Simulation summary

compound, symmetry, system, method, work function Φ [eV]
AgMgLi2, Fm-3m, (110) slab, r2SCAN, 3.4
lanthanum disilicide, P6/mmm, (11-20) slab, r2SCAN, 3.5
Al2RuNi, Fm-3m, "(111) slab, no spin", r2SCAN, 4.7